PET-OMat-S (machine-learned potential) gives the (110) surface plane of intermetallic WCr8 [I4/mmm] (film thickness 6.1 Å) a surface energy of 3.2 J/m2.
DFT-PBEsol gives the (10-10) surface plane of strontium indium oxide Sr3InO [P63/mmc] (film thickness 12.6 Å) a surface energy of 0.6 J/m2.
PET-OMAD-S (machine-learned potential) predicts that the (11-20) surface of VMoN2 [P-6m2] (5.6 Å film) has a surface energy of 2.8 J/m2.
BLYP predicts that the (110) surface of TiTaNbIr [F-43m] (6.7 Å film) (remark: doubtful: it includes the strain energy of another functional's geometry) has a surface energy of 1.8 J/m2.
mBEEF predicts that the (100) surface of Ca2MgPd2 [Immm] (8.6 Å film) (remark: doubtful: it includes the strain energy of another functional's geometry) has a surface energy of 0.9 J/m2.
r²SCAN+SOC predicts that the (11-20) surface of LaYBiTe [R3m] (9.0 Å film) (remark: doubtful: it includes the strain energy of another functional's geometry) has a surface energy of 0.9 J/m2.
hybrid DFT (HSE06) predicts that the (100) surface of LaIr2In2 [I4/mmm] (8.6 Å film) (remark: doubtful: it includes the strain energy of another functional's geometry) has a surface energy of 1.1 J/m2.
DFT-PBEsol predicts that the (110) surface plane of intermetallic Ba3Pb5 [Cmcm] (film thickness 14.0 Å) has a surface energy of 0.5 J/m2.
hybrid DFT (HSE06) predicts that the (001) surface plane of iridium indium oxide IrIn2O6 [P42/mnm] (film thickness 9.8 Å) (remark: doubtful: it includes the strain energy of another functional's geometry) has a surface energy of 1.5 J/m2.
vdW-DF2 gives the (11-20) surface plane of iridium oxide IrO3 [R-3c] (film thickness 9.6 Å) (remark: doubtful: it includes the strain energy of another functional's geometry) a surface energy of 1.1 J/m2.
DFT (r2SCAN) predicts that the (110) surface plane of silver tin selenide AgSn4Se5 [I4/m] (film thickness 19.6 Å) has a surface energy of 0.3 J/m2.
PET-OMat-S (machine-learned potential) gives the (010) surface of Cd5SSeTe3 [Cm] (6.7 Å film) a surface energy of 0.2 J/m2.
r²SCAN+rVV10 gives the (110) surface plane of intermetallic NiAu2Zn [P4mm] (film thickness 6.0 Å) a surface energy of 1.5 J/m2.
PET-OMAD-S (machine-learned potential) predicts that the (100) surface plane of LaPdGe2Si [I4mm] (film thickness 6.7 Å) has a surface energy of 0.8 J/m2.
r²SCAN+SOC predicts that the (100) surface plane of rhodium cobalt phosphide RhCoP [P4/nmm] (film thickness 3.5 Å) has a surface energy of 1.9 J/m2.
SevenNet-0 (machine-learned potential) gives the (110) surface plane of Ag2CdSiSe2Te2 [Fmm2] (film thickness 9.1 Å) a surface energy of 0.3 J/m2.
PET-OMat-S (machine-learned potential) predicts that the (101) surface of Mn2Co4Ga2C [I4/mmm] (12.6 Å film) has a surface energy of 1.8 J/m2.
MACE-MPA-0 (machine-learned potential) predicts that the (11-20) surface plane of tantalum niobium nitride TaNbN [P-3m1] (film thickness 9.3 Å) has a surface energy of 2.3 J/m2.
hybrid DFT (HSE06) predicts that the (110) surface plane of intermetallic Fe4Rh5Zn [P4/mmm] (film thickness 4.2 Å) (remark: doubtful: it includes the strain energy of another functional's geometry) has a surface energy of 2.1 J/m2.
DFT (r2SCAN) predicts that the (010) surface plane of intermetallic Sr8MgIn2 [Immm] (film thickness 9.6 Å) has a surface energy of 0.5 J/m2.
DFT (r2SCAN) gives the (110) surface plane of rock-salt AmP (film thickness 10.0 Å) a surface energy of 1.3 J/m2.
PET-OMat-S (machine-learned potential) predicts that the (110) surface plane of lithium aluminum selenide LiAlSe2 [I-42d] (film thickness 4.1 Å) has a surface energy of 0.2 J/m2.
rev-vdW-DF2 predicts that the (100) surface plane of intermetallic Ca2Pd2Bi [P4/mbm] (film thickness 11.6 Å) (remark: doubtful: it includes the strain energy of another functional's geometry) has a surface energy of 1.0 J/m2.
hybrid DFT (HSE06) gives the (010) surface plane of intermetallic CaIn2SnBi2 [Pmc21] (film thickness 10.7 Å) (remark: doubtful: it includes the strain energy of another functional's geometry) a surface energy of 0.5 J/m2.